First-principles data

hydroxylated α-Al2O3 (0001) facet with bridge-bonded OH at a surface concentration of 15.3/nm², C atom (bonded to 3 H and Al; C-Al 1.98 Å; one of 2 alike) of intact adsorbed Al2Me6, θ = 0.73 nm⁻²; PBEsol ΔSCF on r2SCAN+rVV10 geometries (remark: not checked against measurements; partly dissociated, with a bond stretched by over 18%); core-level C 1s binding-energy shift (relative to C bonded to 3 H and Al in gaseous Al2Me6) -1.55 eV